First-principles data

Q: What does RPBE on r2SCAN geometries give for Hf_Ni in a-Ni50Zr50 (mean over sites) (remark: not checked against measurements; a learned potential made the glass; some hops differ from the host atom's; only 1 site gave a value; sites were chosen for an easy hop of the host's atom)?
A: The impurity–vacancy binding energy with a neighboring V_Ni (positive values mean attraction) is 0.11 eV.